r2SCAN+U gives La$_3$NiAl$_2$O$_9$ in #150 a C12 of 149 GPa and a C14 of 46.2 GPa.
r²SCAN predicts that TiMnAu$_4$ in #123 (remark: elastically unstable) has a C11 of 145 GPa, a C12 of 154 GPa, a C13 of 121 GPa, a C33 of 219 GPa, a C44 of 58.8 GPa and a C66 of 98.3 GPa.
r²SCAN predicts that PdCrO4 in I41md (remark: elastically unstable) has a C66 of -24.0 GPa.
r²SCAN gives Zr$_3$Fe$_2$Cu in #123 a C44 of 22.1 GPa and a C66 of 36.7 GPa.
r²SCAN predicts that Ba$_4$CaNb$_3$O$_{12}$ in #229 has a C12 of 91.3 GPa.
r²SCAN predicts that Sr$_2$CaSn$_6$ in #12 has a C46 of -1.4 GPa.
r²SCAN predicts that Ag2MgAsS4 in I-4 has a C16 of -3.1 GPa.
r2SCAN+U+rVV10 predicts that Mn(SO$_4$)$_2$ in #2 has a C44 of 25.1 GPa, a C55 of 25.0 GPa, a C66 of 47.1 GPa, a C14 of -15.6 GPa, a C15 of 10.6 GPa and a C16 of -10.6 GPa.
r²SCAN gives Pd$_5$Pt$_4$Ag in #123 a C66 of 29.3 GPa.
r²SCAN predicts that MnNiGa2 in P4/mmm has a C66 of 12.1 GPa.
r²SCAN gives Fe$_2$Ga in #189 (remark: elastically unstable) a C44 of -24.1 GPa.
r2SCAN+U predicts that CrVO$_4$ in #12 has a C22 of 392 GPa.
r²SCAN gives SrGaF$_6$ in #166 (remark: elastically unstable) a C44 of 13.9 GPa.
r²SCAN gives Fe$_2$GaAl in #123 a C11 of 348 GPa, a C12 of 15.7 GPa, a C13 of 79.7 GPa, a C33 of 237 GPa, a C44 of 87.0 GPa and a C66 of 34.8 GPa.
r²SCAN gives Sc$_2$FeIn in #123 a C44 of 45.8 GPa.
r²SCAN gives MgNi$_3$B in #221 a C44 of 46.5 GPa.